DFT results

1. BiSbSeTe2, sheet: DFT (PBEsol) formation energy -0.21 eV/atom
2. SnGe8Si3 (space group Pmm2), neutral Ge vacancy (site 6 of 8), 24-atom cell: optB88-vdW calculated gap between filled and empty levels 0.000 eV
3. Cu14InGa (space group P4/mmm), neutral Ga-on-Cu antisite (site 2 of 5), 32-atom cell: DFT (PBEsol) density of states within about 0.4 eV of the Fermi level 0.302 states/eV per atom
4. Co2Ge, (100) film, about 7 Å thick: PBEsol+DMFT largest lasting moment of a d shell in the paramagnet 0.945 μB, largest instantaneous moment of a d shell 1.581 μB, mass enhancement of the quasiparticles 2.093